| formula | space group | case | theory | remark | result |
|---|---|---|---|---|---|
| MgZn2SeTe2 | No. 44 | - | PBEsol | - | volume 27.5 Å³ per atom |
| ScGaAlN3 | No. 107 | - | PBE | - | volume 10.1 Å³ per atom |
| CuPt-ordered GaAs0.5Sb0.5 | No. 160 | neutral As-on-Ga antisite (As_{Ga}) (next to 1 As and 3 Sb), 28-atom supercell, elemental reference states | revPBE+D3(BJ) | doubtful: it includes the strain energy of another functional's geometry | formation energy 1.61 eV |
| Ti4InAlC2 | No. 187 | S replacing C (S_{C}), sublattice concentration 1/8 | PBEsol | - | density of states within about 0.4 eV of the Fermi level 0.425 states/eV per atom |